First-principles data

Calculations on AlAgSeS (P3m1) with HSE06 yield a heat of formation of -0.7 eV per atom.
Calculations on Mg9InSi2 (P4/mmm) with r2SCAN yield a heat of formation of 0.0 eV per atom.
With HSE06+D3(BJ), we obtain for Zr2Te4SeS (Pm) a heat of formation of -1.0 eV per atom.
With r2SCAN, we obtain for Hg3Mg2SeTe4 (R3m, no. 160) a heat of formation of -0.5 eV per atom.